## a-In–Ga–Zn–O with cation ratio In:Ga:Zn = 1:2:1, In atom (bonded to 6 O; 3.84 Å from the defect) at an O vacancy holding one H (charge +1; as H on metal; the missing O was bonded to 1 In and 2 Zn; nearest metals Zn at 1.9 Å, In at 1.9 Å, Zn at 1.9 Å, Ga at 3.5 Å and Ga at 3.7 Å)
HSE06 on r2SCAN geometries results
remark: such values missed their lab check, which had only other elements; a learned potential made the glass; includes a lasting rearrangement of the glass
¹¹⁵In nuclear quadrupole coupling constant (C_Q): -91 MHz

## amorphous In2O3, In atom (bonded to 6 O; 2.97 Å from the defect) at an O vacancy (charge +2; the missing O was bonded to 3 In; nearest metals In at 2.2 Å, In at 2.4 Å, In at 2.6 Å, In at 3.0 Å and In at 3.4 Å)
HSE06 on r2SCAN geometries results
remark: such values missed their lab check, which had only other elements; a learned potential made the glass
¹¹⁵In nuclear quadrupole coupling constant (C_Q): -174 MHz

## a-InGaO (In:Ga = 1:1), In atom (bonded to 5 O; 2.80 Å from the defect) at interstitial H (charge -1; as H on metal; nearest metals In at 1.7 Å, Ga at 2.7 Å, In at 2.8 Å, Ga at 2.8 Å and Ga at 3.4 Å)
LAK on r2SCAN geometries results
remark: such values missed their lab check, which had only other elements; a learned potential made the glass; usually not the lowest form at this charge
¹¹⁵In nuclear quadrupole coupling constant (C_Q): 158 MHz

## amorphous In-Ga-Zn oxide (In:Ga:Zn = 3:2:1), In atom (with a share of the trapped electrons; neighbours O at 2.13, 2.14, 2.37 and 2.54 Å; nearest metal In at 2.88 Å; 3.0 Å from the defect) at interstitial H (charge -1; as a hydroxyl; nearest metals Zn at 2.4 Å, Zn at 2.6 Å, Ga at 2.7 Å, In at 2.7 Å and In at 3.0 Å)
DFT (r2SCAN) results
remark: such values missed their lab check, which had only other elements; a learned potential made the glass; metals trap two of the electrons, and in HSE06 such forms are almost never as stable as charge +1; includes a lasting rearrangement of the glass
¹¹⁵In nuclear quadrupole coupling constant (C_Q): 455 MHz
η (EFG): 0.60

## amorphous In-Zn oxide (In:Zn = 5:1), In atom (bonded to 5 O; 3.71 Å from the defect) at an O vacancy holding one H (charge +1; as H on metal; the missing O was bonded to 3 In and 1 Zn; nearest metals In at 2.1 Å, In at 2.2 Å, In at 2.6 Å, Zn at 3.3 Å and In at 3.4 Å)
LAK on r2SCAN geometries results
remark: such values missed their lab check, which had only other elements; a learned potential made the glass; the sign means little, as η is near 1
¹¹⁵In nuclear quadrupole coupling constant (C_Q): 116 MHz

## a-InGaO (In:Ga = 2:1), In atom (bonded to 5 O; to 6 O without the defect; 2.13 Å from the defect) at an O vacancy (charge 0; the missing O was bonded to 3 In and 1 Ga; nearest metals In at 2.0 Å, In at 2.1 Å, In at 2.1 Å, Ga at 2.3 Å and Ga at 4.0 Å)
HSE06 on r2SCAN geometries results
remark: such values missed their lab check, which had only other elements; a learned potential made the glass; it may ionize in a larger cell
¹¹⁵In nuclear quadrupole coupling constant (C_Q): -377 MHz

## a-InZnO (In:Zn = 1:1), In atom (bonded to 5 O; 3.89 Å from the defect) at interstitial H (charge -1; as H on metal; nearest metals In at 1.8 Å, In at 2.7 Å, Zn at 2.9 Å, In at 2.9 Å and Zn at 3.5 Å)
DFT (r2SCAN) results
remark: such values missed their lab check, which had only other elements; a learned potential made the glass; the structure isn't a minimum in HSE06; usually not the lowest form at this charge
¹¹⁵In nuclear quadrupole coupling constant (C_Q): -188 MHz
η (EFG): 0.70

## a-InGaO (In:Ga = 1:5), In atom (bonded to 6 O; 2.94 Å from the defect) at interstitial H (charge +1; as a hydroxyl; nearest metals Ga at 2.3 Å, In at 2.6 Å, Ga at 2.7 Å, In at 2.9 Å and In at 2.9 Å)
DFT (r2SCAN) results
remark: such values missed their lab check, which had only other elements; a learned potential made the glass
¹¹⁵In nuclear quadrupole coupling constant (C_Q): 342 MHz
η (EFG): 0.50

## a-In–Ga–Zn–O with cation ratio In:Ga:Zn = 4:1:1, In atom (bonded to 5 O; 3.00 Å from the defect) at an O vacancy with one H 3.7 Å away (charge -1; as H on metal; the missing O was bonded to 4 In; the metals nearest to the vacant site are Ga at 1.7 Å, In at 1.7 Å, In at 1.8 Å, In at 3.2 Å and Zn at 3.6 Å)
LAK on r2SCAN geometries results
remark: such values missed their lab check, which had only other elements; a learned potential made the glass; it may ionize in a larger cell; metals trap two of the electrons, and in HSE06 such forms are almost never as stable as charge +1; the sign means little, as η is near 1
¹¹⁵In nuclear quadrupole coupling constant (C_Q): -376 MHz

## a-In–Ga–Zn–O with cation ratio In:Ga:Zn = 2:3:1, In atom (bonded to 6 O; 3.80 Å from the defect) at an O vacancy holding one H (charge +1; as H on metal; the missing O was bonded to 2 In and 2 Ga; nearest metals Ga at 1.9 Å, In at 2.3 Å, Ga at 2.5 Å, In at 2.8 Å and Ga at 3.6 Å)
DFT (r2SCAN) results
remark: such values missed their lab check, which had only other elements; a learned potential made the glass
¹¹⁵In nuclear quadrupole coupling constant (C_Q): 203 MHz
η (EFG): 0.33

## a-InGaO (In:Ga = 1:2), In atom (with a share of the trapped electrons; neighbours O at 2.17 and 2.18 Å; nearest metal In at 3.08 Å; 2.49 Å from the defect) at an O vacancy holding one H (charge -1; as H on metal; the missing O was bonded to 2 In and 1 Ga; nearest metals Ga at 1.6 Å, In at 2.4 Å, In at 2.5 Å, Ga at 3.2 Å and Ga at 3.4 Å)
HSE06 on r2SCAN geometries results
remark: such values missed their lab check, which had only other elements; a learned potential made the glass; metals trap two of the electrons, and in HSE06 such forms are almost never as stable as charge +1; includes a lasting rearrangement of the glass; the sign means little, as η is near 1
¹¹⁵In nuclear quadrupole coupling constant (C_Q): 402 MHz
η (EFG): 0.86

## a-InGaO (In:Ga = 3:1), In atom (bonded to 6 O; 3.96 Å from the defect) at an O vacancy holding two H (charge +2; as one H on metal and a hydroxyl; the missing O was bonded to 3 In and 1 Ga; nearest metals In at 2.1 Å, Ga at 2.2 Å, In at 2.2 Å, In at 2.5 Å and In at 3.4 Å)
LAK on r2SCAN geometries results
remark: such values missed their lab check, which had only other elements; a learned potential made the glass
¹¹⁵In nuclear quadrupole coupling constant (C_Q): -248 MHz